- CaAl2Sb (space group P4/mmm, no. 123), on the lattice of CaIn2Sb: r²SCAN average DOS within approximately ±0.2 eV of the Fermi level 0.445 states/eV per atom
- Pd2In3 (space group P-3m1), +1.2% biaxial strain in the (0001) plane: r²SCAN average DOS within approximately ±0.2 eV of the Fermi level 0.281 states/eV per atom, average in-plane stress (tensile positive) 2.118 GPa
- MoIrCo5Al (space group Amm2, no. 38), -1.5% biaxial strain in the (100) plane, other dimensions held: GAM (remark: doubtful: the average over energy may be far from the value at the Fermi level itself, and can even change the other way) average DOS within approximately ±0.2 eV of the Fermi level 1.337 states/eV per atom
- TiAg4Cu5 (space group P3m1, no. 156), on the lattice of CoAg4Cu5: GGA-PBEsol (remark: doubtful) average DOS within approximately ±0.2 eV of the Fermi level 0.401 states/eV per atom
- cerium oxide fluoride (space group P4/nmm, no. 129): vdW-DF2 average DOS within approximately ±0.2 eV of the Fermi level 1.530 states/eV per atom, spin polarization near the Fermi level 97.53 %, largest local magnetic moment (spin contribution) 0.956 Bohr magnetons
- Ba2Ag4Sn3As (space group P-4m2, no. 115): GAM average DOS within approximately ±0.2 eV of the Fermi level 0.565 states/eV per atom
- cubic perovskite barium nickel trioxide (space group Pm-3m, no. 221), on the lattice of SrNiO3: r²SCAN (remark: doubtful) average DOS within approximately ±0.2 eV of the Fermi level 0.809 states/eV per atom, spin polarization near the Fermi level -66.81 %
- TiAl6 (space group C2/m, no. 12): r²SCAN average DOS within approximately ±0.2 eV of the Fermi level 0.621 states/eV per atom, Voigt–Reuss–Hill shear modulus 32.93 GPa, isotropic Young's modulus in the Voigt–Reuss–Hill (VRH) scheme 88.82 GPa, isotropic Poisson ratio (VRH) 0.348, polycrystalline longitudinal sound velocity 6.783 km/s, transverse elastic wave velocity in the polycrystal 3.271 km/s
- Fe5Pt2PdNi2 (space group P4/mmm, no. 123), -2.4% biaxial strain in the (100) plane: GGA-PBEsol average DOS within approximately ±0.2 eV of the Fermi level 0.764 states/eV per atom, spin polarization near the Fermi level -50.62 %, largest local magnetic moment (spin contribution) 2.712 Bohr magnetons, average in-plane stress (tensile positive) -11.24 GPa
- Rh5Ag3 (space group Pmm2, no. 25), on the lattice of Co5Ag3: r²SCAN (remark: doubtful) average DOS within approximately ±0.2 eV of the Fermi level 1.144 states/eV per atom
- Zr2Ta3Cr (space group R-3m, no. 166): HSEsol average DOS within approximately ±0.2 eV of the Fermi level 0.802 states/eV per atom
- TaPd8 (space group I4/mmm): GGA-PBEsol average DOS within approximately ±0.2 eV of the Fermi level 0.784 states/eV per atom, Voigt–Reuss–Hill shear modulus 75.68 GPa, isotropic Young's modulus in the Voigt–Reuss–Hill (VRH) scheme 203.3 GPa, single-crystal elastic constant C11 342.7 GPa, single-crystal elastic constant C12 120.5 GPa, single-crystal elastic constant C13 185.9 GPa
- UNi2In (space group Fm-3m), +3.6% biaxial strain in the (001) plane: r2SCAN+rVV10 average DOS within approximately ±0.2 eV of the Fermi level 1.438 states/eV per atom, avg. Fermi velocity vF 1.800 10⁵ m/s, E(ε) − E(0) 32.66 meV per atom, average in-plane stress (tensile positive) 8.640 GPa
- SnNi3S4 (space group P-43m): GAM average DOS within approximately ±0.2 eV of the Fermi level 1.077 states/eV per atom, Voigt–Reuss–Hill shear modulus 17.04 GPa, isotropic Young's modulus in the Voigt–Reuss–Hill (VRH) scheme 43.79 GPa, single-crystal elastic constant C11 63.11 GPa, single-crystal elastic constant C12 19.35 GPa, single-crystal elastic constant C44 14.41 GPa
- Pd2BiTe (space group P-6m2, no. 187): BLYP average DOS within approximately ±0.2 eV of the Fermi level 0.564 states/eV per atom, avg. Fermi velocity vF 5.341 10⁵ m/s
- CsSnTe2 (space group I4/mcm): r2SCAN+D3(BJ) average DOS within approximately ±0.2 eV of the Fermi level 0.382 states/eV per atom
- Sb4AlN3As2 (space group Cm, no. 8): r2SCAN+SOC average DOS within approximately ±0.2 eV of the Fermi level 0.122 states/eV per atom
- CaRh2S6 (space group P-31m, no. 162): r2SCAN+SOC (remark: doubtful: the average over energy may be far from the value at the Fermi level itself, and can even change the other way) average DOS within approximately ±0.2 eV of the Fermi level 0.427 states/eV per atom
- Ta3RhFe2Al3 (space group P-62m), on the lattice of Hf3RhFe2Al3: LDA+SOC average DOS within approximately ±0.2 eV of the Fermi level 0.665 states/eV per atom, largest local magnetic moment (spin contribution) 0.184 Bohr magnetons, maximum magnitude of the site-projected orbital moment 0.014 Bohr magnetons
- HfMoSi2C4 (space group P3m1, no. 156): DFT-LDA average DOS within approximately ±0.2 eV of the Fermi level 0.307 states/eV per atom
- Pb2RuTaO6 (space group P4/mmm, no. 123): DFT-LDA average DOS within approximately ±0.2 eV of the Fermi level 0.437 states/eV per atom, spin polarization near the Fermi level -5.19 %, largest local magnetic moment (spin contribution) 0.180 Bohr magnetons
- Pb7Sn2 (space group P-31m): DFT-LDA (remark: doubtful) average DOS within approximately ±0.2 eV of the Fermi level 0.432 states/eV per atom
- Pt6Cu2Zn (space group Fmmm): r²SCAN average DOS within approximately ±0.2 eV of the Fermi level 0.834 states/eV per atom, Voigt–Reuss–Hill shear modulus 72.18 GPa, isotropic Young's modulus in the Voigt–Reuss–Hill (VRH) scheme 196.0 GPa, isotropic Poisson ratio (VRH) 0.358, polycrystalline longitudinal sound velocity 4.291 km/s, transverse elastic wave velocity in the polycrystal 2.020 km/s
- Y5LiIn4 (space group P4/mmm), +0.8% uniaxial strain along [100]: GGA-PBEsol average DOS within approximately ±0.2 eV of the Fermi level 0.686 states/eV per atom, E(ε) − E(0) 0.176 meV per atom, σ (uniaxial, tension positive) 0.294 GPa